First-principles data

Calculations on a two-dimensional crystal of monoclinic Bi₃SbTe₆ in No. 8 (2 layers thick) with HSE06@PBE yield a CBM depth below vacuum of 4.24 eV.
Calculations on orthorhombic Ga₂BAs₃ in No. 36 with DFT-PBEsol yield a calculated density of 5.364 g/cm^3, a mean distance to the closest neighbouring atom of 2.204 Å, a cell length a of 11.38 Å, a b lattice parameter of 6.567 Å, a unit-cell parameter c of 6.212 Å and an average distance between B and its 4 nearest neighbours of 2.095 Å.
With r2SCAN+D3(BJ), we obtain for selenium incorporated on the sulfur sublattice (Se_S) (site 4 of 6) in monoclinic MoTiPdS₆ in No. 8 (1 of 18 replaced) an electronic density of states near the Fermi level (within about 0.4 eV) of 0.208 states/eV per atom.
Calculations on the (101̄0) facet of hexagonal ZnMg₂ in No. 189 (thickness t = 13.9 Å) with PET-OMat-S (machine-learned potential) yield a surface energy γ of 0.62 J m-2.